r2SCAN-D4/SMD//B3LYP-D4 with no outer waters run on aqueous conversion of [Hf(SO4)(OH)2(H2O)3] (distorted octahedral, singlet, ligand bound by 1 sulfuryl O) to [Hf(SO4)(OH)2(H2O)4] (dodecahedral, singlet, ligand bound by 2 sulfuryl O), balanced by liquid water; ligand, in any protonation state: sulfate (remark: not checked against measurements) finished: standard Gibbs energy change at 25 °C = 14.0 kJ/mol